crystal	space group	system	functional	remark	surface energy γ [J/m^2]
monoclinic Pd<sub>3</sub>Te<sub>4</sub>	C2/m	(20-1) face	r²SCAN+rVV10	-	0.44
D022 TaNi3	I4/mmm	(112) surface, no spin	r²SCAN	-	2.57
monoclinic SrZrSi<sub>2</sub>O<sub>7</sub>	P2<sub>1</sub>/c	(110) face	r²SCAN	-	1.23
orthorhombic TiTaSi	Fddd	(100) face	r²SCAN	-	2.58
rhombohedral Ca<sub>2</sub>PF	R-3m	(0001) face	r²SCAN	perhaps lowered by a distortion	0.30
tetragonal BaMg<sub>4</sub>Si<sub>3</sub>	P4/mmm	(113) face	r²SCAN	-	0.87
ABW-type LiZnPO<sub>4</sub>·H<sub>2</sub>O	-	(110) face	r²SCAN+rVV10	-	0.55
rhombohedral Mg<sub>2</sub>RhCu<sub>3</sub>	R-3m	(11-23) face	r²SCAN	-	1.49
Ti3Zn2N	P4132	(211) surface	r²SCAN	-	2.11
orthorhombic Sc<sub>3</sub>Ni<sub>3</sub>Al	Cmcm	(113) face, spin polarization neglected	r²SCAN	-	1.66
rhombohedral Fe<sub>5</sub>Ge<sub>2</sub>	R-3m	(10-14) face	r²SCAN+rVV10	-	1.96
Ti4Co4Ge7	I4/mmm	(301) surface, no spin	r²SCAN	-	1.73
orthorhombic Li<sub>2</sub>TiTeO<sub>6</sub>	Pnn2	(101) face	r²SCAN	-	0.91
orthorhombic MnNiAs	Pnma	(111) face	r²SCAN	-	1.05
triclinic ordered CuIn<sub>0.5</sub>Al<sub>0.5</sub>Se<sub>1.5</sub>S<sub>0.5</sub>	P1	(010) face	r²SCAN	-	0.45
hexagonal MnAl<sub>3</sub>	P-6m2	(21-30) face	r²SCAN	-	1.39
Co3Ga2	P4/mmm	(105) surface	r²SCAN	-	1.71
Tl2HgSiSe4	I-42m	(110) surface	r²SCAN	may be polar	0.49
monoclinic Sr<sub>3</sub>Al<sub>2</sub>P<sub>4</sub>	C2/c	(100) face	r²SCAN	-	0.69
monoclinic Ni<sub>4</sub>Au<sub>2</sub>Si<sub>7</sub>	C2/m	(100) face, spin polarization neglected	r²SCAN	-	1.46
Sb2(SO3)2(SO4)	C2/c	(100) surface	r²SCAN	-	0.17
Y3Au	Pnma	(021) surface	r²SCAN	-	1.12
orthorhombic HfTaB<sub>2</sub>	Amm2	(015) face	r²SCAN	-	3.15
orthorhombic Fe<sub>3</sub>Co<sub>5</sub>	Cmmm	(110) face	r²SCAN	-	2.77